First-principles data

crystal	symmetry	theory	remark	conduction-band effective mass [m₀]
Y4HfZr2O12	P-1	r2SCAN+rVV10	doubtful	1.91